Calculated properties

Q: What does HSE12s give for Nb₁₁Ta in Cmmm, No. 65?
A: The density of states within about 0.4 eV of the Fermi energy is 1.232 states/eV per atom.

Task: estimate the r²SCAN result for CsUZrTe₅ in Pmma, No. 51 (applied [001]–[010] shear of +2.25%).
Answer: density of states within about 0.4 eV of the Fermi energy 0.526 states/eV per atom, spin polarization near EF 49.65 %, maximum local spin moment 2.281 μB, energy difference ΔE with respect to the unstrained lattice 0.372 meV/atom and shear stress 0.152 GPa

Task: estimate the BEEF-vdW result for Rh6CuNiAl4 in I4/mmm.
Answer: density of states within about 0.4 eV of the Fermi energy 0.636 states/eV per atom, spin polarization near EF -24.55 % and maximum local spin moment 0.853 μB

Task: estimate the HSEsol result for ordered Hf₀.₇₅Ti₀.₂₅TaSi in Amm2, No. 38 (-3% axial strain in the [010] direction).
Answer: density of states within about 0.4 eV of the Fermi energy 0.354 states/eV per atom